harmonic transition-state theory on r2SCAN+rVV10//rev-vdW-DF2 predicts that hydrogen abstraction from CH3OH* by acac*, yielding CH3O* and Hacac*, on Rh(100) (Hacac: acetylacetone (enol), acac: acetylacetonate) (remark: the same calculation in rev-vdW-DF2 missed its lab check on barriers; close to its periodic image, so may depend on the cell's size) has a log₁₀(k_−1/s⁻¹), reverse step, per site with θ = 1 for each reacting adsorbate, T = 300 °C of 9.1.

harmonic transition-state theory on optB88-vdW//rev-vdW-DF2 predicts that the reaction Ir(cod)(Cp)* + O* → Ir(Cp)* + cyclo[CH(O)CH2CH2CHCHCH2CH2CH]* on Ir(211) (cod: 1,5-cyclooctadiene) (remark: the same calculation in rev-vdW-DF2 missed its lab check on barriers; the saddle is only one stage's, and another may be higher; the barrier may be far too high, as the path may not begin at the reactant's lowest pose; DFT didn't follow the whole path) has a log₁₀(k_−1/s⁻¹), reverse step, per site with θ = 1 for each reacting adsorbate, T = 300 °C of -22.8.